{"compound": "otherwise hydrogen-saturated 2×1 silicon (001) surface", "system": "band of the rock of CH3 bonded to Si (2 modes per cell) at the reacting site after the step SiH3CH3(g) → SiH3* + CH3* (at the two atoms of one dimer (bare Si and bare Si)), 2.4 nm² cell", "method": "r2SCAN+rVV10", "remark": "the product may have lower forms", "intensity-weighted centroid of the harmonic frequencies [cm-1]": 781, "harmonic wavenumber ν̃ of the deuterated analogue (D instead of H) [cm-1]": 604}
{"compound": "alpha-cristobalite SiO2 (101) surface carrying 4.9 × 10¹⁴ single silanols/cm²", "system": "band of the Si-O stretch of O bonded to Hf and Si (mixed with the Hf-O stretch of O bonded to Hf and Si; one mode per cell) at the reacting site after the step O-HfBr3* + H2S → O-HfBr2(SH)* + HBr (earlier: HfBr4 binds at O-H and loses Br as HBr), 1.6 nm² cell", "method": "r2SCAN+rVV10", "remark": "such values missed their lab check in r2SCAN+rVV10; the product may have lower forms", "harmonic frequency [cm-1]": 1028, "harmonic wavenumber ν̃ of the deuterated analogue (D instead of H) [cm-1]": 1030}
{"compound": "(0001)-oriented β-Si3N4 with 6.0 NH2 and 6.0 NH surface species per nm²", "system": "band of the scissor of CH2 bonded to C and Si (one mode per cell) at the reacting site after the step N-H* + Si(nPr)(OMe)3 → N-Si(nPr)(OMe)2* + MeOH, 1.5 nm² cell", "method": "PBEsol", "remark": "such values missed their lab check in r2SCAN+rVV10; the product may have lower forms", "harmonic frequency [cm-1]": 1371}
{"compound": "OH-covered monoclinic HfO2(-111) (2.3 terminal OH nm⁻², 2.3 bridging OH nm⁻²)", "system": "band of the Al-O stretch of OH bonded to Al and Hf (mixed with the rock of CH2 bonded to Al and C; one mode per cell) at the reacting site after the step O-H* + AlEt3 → O-AlEt2* + C2H6, 1.3 nm² cell", "method": "r2SCAN+rVV10", "remark": "such values missed their lab check in r2SCAN+rVV10; the product may have lower forms", "harmonic frequency [cm-1]": 615}
{"compound": "uncovered (111) face of iridium", "system": "band of the antisymmetric C-H stretch of CH3 bonded to N (the 3rd highest in wavenumber of 3 such; 3 modes per cell) at the reacting site after the step Hf(NMe2)4 → Hf(NMe2)3* + NMe2*, 1.0 nm² cell", "method": "rev-vdW-DF2", "remark": "such values missed their lab check in r2SCAN+rVV10; the product may have lower forms", "intensity-weighted centroid of the harmonic frequencies [cm-1]": 2863}
{"compound": "uncovered (110) face of molybdenum", "system": "band of the in-plane vibration of H bonded to three Mo (mixed with the up-and-down vibration of H bonded to three Mo; 2 modes per cell) at the reacting site after the step NH2* → NH* + H* (earlier: NH2 is adsorbed alone), 1.1 nm² cell", "method": "rev-vdW-DF2", "remark": "such values missed their lab check in r2SCAN+rVV10; the product may have lower forms", "intensity-weighted centroid of the harmonic frequencies [cm-1]": 766}
{"compound": "a-InGaZnO4 (6.9 OH/nm²)", "system": "band of the Ga-O stretch of OH bonded to Ga (the higher in wavenumber of 2 such; one mode per cell) at the reacting site before the step O-H* + MoO2Cl2 → O-MoO2Cl* + HCl, 1.2 nm² cell", "method": "r2SCAN+rVV10", "remark": "such values missed their lab check in r2SCAN+rVV10; one small patch, and a learned potential made the glass", "harmonic frequency [cm-1]": 683, "harmonic wavenumber ν̃ of the deuterated analogue (D instead of H) [cm-1]": 668}
{"compound": "hydroxylated α-Al2O3(1-102), with 4.1 terminal OH and 4.1 bridging OH per nm²", "system": "band of the bend of OH bonded to three Al (the higher in wavenumber of 2 such; 3 modes per cell) at the reacting site before the step O-H* + SiMe3(NMe2) → O-SiMe3* + HNMe2, 1.2 nm² cell", "method": "rev-vdW-DF2", "remark": "such values missed their lab check in r2SCAN+rVV10", "intensity-weighted centroid of the harmonic frequencies [cm-1]": 1230}
{"compound": "wurtzite GaN", "space_group": "P63mc", "system": "complex of boron replacing gallium and the lithium interstitial, charge +1, Cs symmetry, local vibrational mode: the highest of 9", "method": "r2SCAN", "harmonic vibrational frequency [cm-1]": 864, "harmonic frequency with ⁶Li replacing ⁷Li at the defect's Li site [cm-1]": 867, "harmonic vibrational frequency with the defect's ¹¹B replaced by ¹⁰B [cm-1]": 892, "mode wavenumber in the harmonic approximation (one N 1.58 Å from the defect's B labelled as ¹⁵N rather than ¹⁴N) [cm-1]": 860}